{"compound": "MgCd2Hf3N6", "space_group": "P31m", "method": "SevenNet-l3i5 (machine-learned potential)", "shear modulus (Hill average) [GPa]": 51.22, "Young's modulus (Hill average) [GPa]": 139.4, "highest zone-centre vibration of the computed cell [cm⁻¹]": 633.9, "energy of mixing from MgHfN2 and CdHfN2 in the P3m1 structure [meV/atom]": 6.487, "Poisson's ratio (Hill average)": 0.361, "longitudinal speed of sound in a polycrystal [km/s]": 5.118}
{"compound": "Ru3PtGa4", "space_group": "R-3m", "system": "neutral Pt vacancy, 32-atom cell, from the pure elements", "method": "hybrid DFT (HSE06)", "remark": "doubtful: it includes the strain energy of another functional's geometry", "defect formation energy [eV]": 2.69}
{"compound": "tetragonal cadmium(II) oxide (CdO)", "space_group": "I4/m", "system": "(100) face, 9.0 Å film", "method": "hybrid DFT (HSE06)", "electron affinity [eV]": 4.22}
{"compound": "tetragonal Cu₃Ba₂Se₂O₂(100) surface", "space_group": "I4/mmm", "system": "8.0 Å film", "method": "DFT-PBEsol", "mean distance to the nearest neighbour [Å]": 2.285, "distance between the film's outermost nuclei [Å]": 7.097, "shortest distance between two atoms [Å]": 1.932}
{"compound": "ramsdellite titania", "system": "copper on the titanium site, 1 in 8", "lab value": "undoped TiO2 (phase not stated): band gap = 3.2 eV (pure)", "method": "PBE0", "calculated widest gap near the Fermi level [eV]": 2.744, "calculated gap between filled and empty levels [eV]": 2.744, "net spin moment of the cell [μB]": 1, "largest spin moment on one atom [μB]": 0.668}
{"compound": "Bi2Sb4SeTe8", "space_group": "P3m1", "method": "HSE06+D3(BJ)", "calculated widest gap near the Fermi level [eV]": 0.467, "calculated gap between filled and empty levels [eV]": 0.467}
{"compound": "orthorhombic rubidium silver niobium sulfide Rb₂AgNbS₄", "space_group": "Fddd", "method": "hybrid DFT (HSE06)", "calculated band gap [eV]": 3.17}
{"compound": "tetragonal yttrium scandium antimonide YScSb(100) surface", "space_group": "P4/nmm", "system": "8.6 Å film", "method": "HSE03", "remark": "doubtful: it includes the strain energy of another functional's geometry", "surface energy [J/m²]": 1.20}
{"compound": "MnRh2In", "space_group": "P4/mmm", "system": "neutral In-on-Rh antisite, under -1% of biaxial strain in the (001) plane, 32-atom cell, from the pure elements", "method": "MACE-MPA-0 (machine-learned potential)", "defect formation energy [eV]": 1.59}
{"compound": "triclinic intermetallic MgCu₃Zn₉", "space_group": "P1̄", "system": "neutral zinc vacancy (12-fold site), 26-atom cell, from the pure elements", "method": "DFT (r2SCAN)", "defect formation energy [eV]": 0.66}
{"compound": "tetragonal Al₂Ga₃N₂P₃", "space_group": "I4̄m2", "method": "hybrid DFT (HSE06)", "calculated band gap [eV]": 0.81}
{"compound": "monoclinic Pt₂Se₃Te", "space_group": "P2/m", "system": "neutral selenium vacancy (site 3 of 3), 24-atom cell", "method": "optB86b-vdW", "density of states within about 0.4 eV of the Fermi level [states/eV per atom]": 0.342}